DFT results

With PET-OMAD-S (machine-learned potential), we obtain for AgTe2Se [I4/mmm] (remark: doubtful: the cell and its end members may not have kept one structure) an enthalpy of mixing ΔH_mix from the Im-3m end members AgTe3 and AgSe3 of -16.55 meV per atom.